Computed values

With DFT-PBE, we obtain for ordered In0.75Ga0.25Sb0.25P0.75 in R3m (-1.5% isotropic strain within the (0001) plane) (remark: without LO-TO splitting) a top zone-centre optical mode of 300 cm-1.